First-principles data

Compound; Theory; Remark; Result
the gas-phase ligand exchange In(CH3)3 + SiH2I2 → In(CH3)2I + SiH2ICH3; transition-state theory with Eckart tunneling on ωB97M-V//ωB97X-D3(BJ); not checked against measurements; "log10(k∞/k_coll) at 100 °C -16.0; log10(k∞/k_coll) at 200 °C -13.9; log10(k∞/k_coll) at 300 °C -12.6; log10(k∞/k_coll) at 400 °C -11.6"
gas-phase oxidative addition of SiH4 to MoI4 to form MoH(SiH3)I4; transition-state theory with Eckart tunneling on ωB97M-V//ωB97X-D3(BJ); "this method missed its lab check on rates; part of the path wasn't followed, so the barrier may be higher; needs a change of spin, so may be far slower; may be far slower at low pressure; a path in another spin may be far faster"; "log10 of the singlet-channel reaction efficiency k/k_coll at 100 °C in the high-pressure limit -28.5; log10 of the singlet-channel reaction efficiency k/k_coll at 200 °C in the high-pressure limit -23.2; log10 of the singlet-channel reaction efficiency k/k_coll at 300 °C in the high-pressure limit -19.8; log10 of the singlet-channel reaction efficiency k/k_coll at 400 °C in the high-pressure limit -17.3"